DFT results

| Formula | Space group | Method | Result |
|---|---|---|---|
| Y2SbO2 | I4/mmm | r2SCAN | imaginary part of the interband dielectric function at 0.5 eV 0.94; imaginary part of the interband dielectric function at 0.75 eV 0.26; imaginary part of the interband dielectric function at 1 eV 0.10; imaginary part of the interband dielectric function at 1.25 eV 0.05; imaginary part of the interband dielectric function at 1.5 eV 0.06; imaginary part of the interband dielectric function at 2 eV 0.07 |
| intermetallic In8Ga3Sn4 | #115 | r2SCAN | imaginary part of the interband dielectric function at 3 eV 6.3; imaginary part of the interband dielectric function at 5 eV 1.5 |
| intermetallic CaYSc2 | #99 | r2SCAN | imaginary part of the interband dielectric function at 0.5 eV 30; imaginary part of the interband dielectric function at 0.75 eV 38; imaginary part of the interband dielectric function at 1 eV 37; imaginary part of the interband dielectric function at 1.25 eV 32; imaginary part of the interband dielectric function at 1.5 eV 24; imaginary part of the interband dielectric function at 2 eV 14 |
| La5IrAg2 | Pbam | r2SCAN | imaginary part of the interband dielectric function at 3 eV 9.1; imaginary part of the interband dielectric function at 5 eV 6.1 |
| intermetallic RhPt2Zn | #65 | r2SCAN | imaginary part of the interband dielectric function at 0.5 eV 99; imaginary part of the interband dielectric function at 0.75 eV 52; imaginary part of the interband dielectric function at 1 eV 44; imaginary part of the interband dielectric function at 1.25 eV 36; imaginary part of the interband dielectric function at 1.5 eV 30; imaginary part of the interband dielectric function at 2 eV 19 |
| Ti4O (titanium oxide) | #47 | r2SCAN | imaginary part of the interband dielectric function at 3 eV 17; imaginary part of the interband dielectric function at 5 eV 7.3 |
| La2Ir4CuGe3 | P-4m2 | r2SCAN | imaginary part of the interband dielectric function at 0.5 eV 43; imaginary part of the interband dielectric function at 0.75 eV 33; imaginary part of the interband dielectric function at 1 eV 29; imaginary part of the interband dielectric function at 1.25 eV 24; imaginary part of the interband dielectric function at 1.5 eV 28; imaginary part of the interband dielectric function at 2 eV 20 |
| ErAl2 | Fd-3m | r2SCAN | imaginary part of the interband dielectric function at 0.5 eV 57; imaginary part of the interband dielectric function at 0.75 eV 34; imaginary part of the interband dielectric function at 1 eV 24; imaginary part of the interband dielectric function at 1.25 eV 24; imaginary part of the interband dielectric function at 1.5 eV 32; imaginary part of the interband dielectric function at 2 eV 38 |